Formula & Symmetry & Theory & Remark & Result \\
\hline
C18H16BrFO2 & P1 & r2SCAN+rVV10 & - & electrons per atom (filled shells, Br 4p) 5.0; band centre from the valence band top (filled shells, Br 4p) -2.12 eV; electrons per atom (filled shells, F 2p) 5.3; band centre from the valence band top (filled shells, F 2p) -4.75 eV \\
InGa4 & Fmmm & r2SCAN & - & density 6.65 g/cm³ \\
O$_{3}$PuRb$_{2}$ & No. 12 & HSE06 & - & theoretical least direct gap 2.82 eV \\
NaOsH2Cl8 & C2/m & r2SCAN+rVV10 & - & sizes of spin moments (with spin-orbit coupling, Os) 1.55 μB \\
quaternary Heusler CrFeCoGa & F-43m & r2SCAN & - & absorption of a small sphere in water (400 to 700 nm) 13 μm²/μm³; absorption of a small sphere in water (700 to 1350 nm) 3.0 μm²/μm³ \\
AuBa$_{4}$ClI$_{2}$ & No. 10 & r2SCAN+rVV10 & - & states at Fermi level with spin-orbit coupling 0.76 per eV per atom \\
C10H13BiI2O2 & C2/c & r2SCAN+rVV10 & - & electrons per atom (filled shells, Bi 6p) 2.1; band centre from the valence band top (filled shells, Bi 6p) -2.93 eV; electrons per atom (filled shells, O 2p) 4.2; band centre from the valence band top (filled shells, O 2p) -4.90 eV; electrons per atom (filled shells, I 5p) 5.5; band centre from the valence band top (filled shells, I 5p) -0.79 eV \\
Ga$_{3}$Ge$_{2}$In$_{3}$Zn & No. 189 & r2SCAN & - & states at the Fermi level per eV per atom of its element (Ge 4p) 0.41 \\
Ag$_{3}$Br$_{2}$F$_{6}$Pb & No. 12 & r2SCAN & - & states at Fermi level with spin-orbit coupling 0.39 per eV per atom \\
Ag$_{4}$Cl$_{2}$S & No. 11 & r2SCAN+SOC & - & valence spin splitting 0.00 meV; valence spin splitting coefficient α 0.00 eV Å; conduction spin splitting 0.00 meV; conduction spin splitting coefficient α 0.00 eV Å \\
BaLaCuTeSeS & Pnma & HSE06 & - & theoretical least direct gap 1.56 eV; theoretical band gap with spin-orbit coupling 1.48 eV; theoretical least direct gap with spin-orbit coupling 1.48 eV \\
BeAl2Se4 & I-4 & r2SCAN & - & elastic constant (C16) 0.1 GPa \\
Cl$_{8}$H$_{2}$IrK & No. 2 & r2SCAN+rVV10 & - & electron density of states mass 6.2 m_e; effective density of conduction states at 300 K 3.9e+20 per cm³; distance to the next conduction band of its spin 0.05 eV; hole mass 7.8 m_e; hole density of states mass 7.8 m_e; effective density of valence states at 300 K 5.5e+20 per cm³ \\
Ca$_{2}$NbO$_{6}$Y & No. 12 & r2SCAN & - & field gradient Vzz (Nb) -2.26 ×10²¹ V/m²; field gradient's asymmetry (Nb) 0.02; quadrupole coupling size (Nb) 17.5 MHz; highest NQR line (Nb) 2.91 MHz \\
ordered Hf$_{0.5}$Ti$_{0.5}$Si & No. 26 & r2SCAN & - & reflectance (450 nm) 44 %; reflectance (550 nm) 47 %; reflectance (633 nm) 51 %; reflectance (650 nm) 51 % \\
AsTa & No. 109 & r2SCAN & - & colour CIELAB (L*) 74; colour CIELAB (a*) 0.00; colour CIELAB (b*) 2; colour CIELAB (C*) 2 \\
NiS$_{6}$V$_{3}$ & No. 2 & r2SCAN & - & site moments (Ni) -1.17 μB \\
AgCa$_{3}$In & No. 63 & r2SCAN & - & interband ε2 (0.5 eV) 77; interband ε2 (0.75 eV) 37; interband ε2 (1 eV) 24; interband ε2 (1.25 eV) 19; interband ε2 (1.5 eV) 12; interband ε2 (2 eV) 4.9 \\
CeNNaO & No. 166 & r2SCAN & - & distance to the next valence band 1.06 eV \\
LaGdCu2O2Te2 & P4mm & r2SCAN & - & electron density of states mass 4.7 m_e; effective density of conduction states at 300 K 2.5e+20 per cm³; distance to the next conduction band of its spin 0.00 eV; hole mass 0.57 m_e; hole density of states mass 1.9 m_e; effective density of valence states at 300 K 6.6e+19 per cm³ \\
Au$_{2}$InZr$_{3}$ & No. 123 & r2SCAN & - & bulk modulus 114 GPa \\
Al$_{2}$Pd$_{8}$Ti & No. 12 & r2SCAN & - & absorption of a small sphere in water (400 to 700 nm) 13 μm²/μm³; absorption of a small sphere in water (700 to 1350 nm) 4.1 μm²/μm³ \\
Pd6Cu2Ag & Fmmm & r2SCAN & - & volume 14.5 Å³ per atom \\
Al$_{3}$CoSc & No. 62 & r2SCAN & - & plasma frequency 3.13 eV; rms Fermi velocity 3.85 ×10⁵ m/s; resistivity times mean free path 20.7 ×10⁻¹⁶ Ω m²; lowest plasma frequency 2.16 eV; highest plasma frequency 4.29 eV; resistivity times mean free path along best axis 11.6 ×10⁻¹⁶ Ω m² \\
C$_{12}$H$_{6}$Cl$_{4}$ & No. 15 & r2SCAN+rVV10 & - & electron mass (along c) 0.95 m_e; electron mass (along b) 1.8 m_e \\
AgAsBa & No. 194 & r2SCAN+rVV10 & - & nearest neighbours (Ag–As) 2.66 Å; nearest neighbours (Ba–Ag) 3.47 Å \\
Au$_{2}$Sr$_{2}$Zn$_{3}$ & No. 12 & r2SCAN & - & interband ε2 (3 eV) 5.6; interband ε2 (5 eV) 3.7 \\
IrMg$_{6}$Pd$_{5}$ & No. 65 & r2SCAN & - & resistivity times mean free path along worst axis 16.4 ×10⁻¹⁶ Ω m² \\
Na$_{2}$Tl & No. 20 & r2SCAN & - & interband ε2 (0.5 eV) 54; interband ε2 (0.75 eV) 66; interband ε2 (1 eV) 45; interband ε2 (1.25 eV) 39; interband ε2 (1.5 eV) 26; interband ε2 (2 eV) 18 \\
Ba6RhAs2Br3 & C2/m & r2SCAN+rVV10 shifted to the HSE06 gap & - & refractive index at long wavelengths 2.61; electronic permittivity 6.83; refractive index at 589 nm 3.69; birefringence at long wavelengths 0.116; birefringence at 589 nm 0.687; onset of direct absorption at 1 per μm 2.02 eV \\
Au$_{2}$Ca$_{2}$Ga$_{3}$Mg & No. 8 & r2SCAN & metallic, and in good metals electrons carry most of the heat & bulk over shear modulus 1.95; longitudinal sound speed 3.95 km/s; transverse sound speed 2.18 km/s; mean sound speed 2.43 km/s; Debye temperature 264 K; minimum lattice thermal conductivity 0.62 W/(m K) \\
O$_{4}$PPu & No. 14 & r2SCAN & - & distance to the next valence band of its spin 0.00 eV; distance to the valence top of the other spin 2.96 eV \\